Calculated properties

GGA-PBEsol gives Li5Cd2 (R-3m) a mean density of states in a window of roughly ±0.2 eV centred on EF of 0.433 states/eV per atom.